Computed values

VASP (PBEsol) gives +0.42%-strained Si with Ga concentration 1.5×10¹³ cm⁻³ a binding energy (BE) of 41.4 meV and a freeze-out temperature of 50.2 K.

VASP (r2SCAN) gives a crystal of GaAs strained to +0.26% and doped with 1×10¹³ germanium atoms per cubic centimeter a binding energy (BE) of 28.8 meV, a r$_{rms}$ of 3.51 nm and a freeze-out temperature of 36.4 K.